{"formula": "orthorhombic ordered NaIn0.5Ga0.5Se2", "sg": "Amm2, No. 38", "xc": "r2SCAN", "ΔE_f [eV atom⁻¹]": -0.96}
{"formula": "orthorhombic yttrium scandium silicide YSc2Si4", "sg": "Immm, No. 71", "xc": "PET-OMat-S (machine-learned potential)", "ΔE_f [eV atom⁻¹]": -0.74}
{"formula": "rhombohedral lead mercury magnesium telluride PbHg2MgTe4", "sg": "R3m, No. 160", "xc": "HSE06", "ΔE_f [eV atom⁻¹]": -0.44}
{"formula": "tetragonal zirconium digermanide (ZrGe2)", "sg": "P4/nmm, No. 129", "xc": "HSE06", "remark": "doubtful: it includes the strain energy of another functional's geometry", "ΔE_f [eV atom⁻¹]": -0.40}
{"formula": "monoclinic Ag3AuZn intermetallic", "sg": "C2/c, No. 15", "xc": "optPBE-vdW", "remark": "doubtful: it includes the strain energy of another functional's geometry", "ΔE_f [eV atom⁻¹]": -0.05}
{"formula": "orthorhombic barium neodymium oxide BaNd2O4", "sg": "Cmcm, No. 63", "xc": "MACE-MPA-0 (machine-learned potential)", "ΔE_f [eV atom⁻¹]": -3.23}
{"formula": "tetragonal MgSc3Au2 intermetallic", "sg": "P4/mmm, No. 123", "xc": "r2SCAN", "ΔE_f [eV atom⁻¹]": -0.61}
{"formula": "monoclinic tungsten telluride W5Te8", "sg": "C2/m, No. 12", "xc": "PBEsol", "ΔE_f [eV atom⁻¹]": 0.14}